DFT results

At the r²SCAN+DMFT at 600 K with J = 1.1 eV and a fixed double counting level, B20 manganese monosilicide (j: 1.1, double counting: fixed, kelvin: 600) shows a magnetic ions' share of the states at the poorer edge of the gap by DMFT, taken as 0 if there is no gap or a wide band sets it of 0.00 %.